First-principles data

compound; space group; system; method; calculated band-gap energy [eV]
Cd3Al2S5Se; R3; -; HSE06; 2.99
In2Al4As3P3; No. 156; +1.5% equibiaxial strain in (0001); PBEsol; 0.84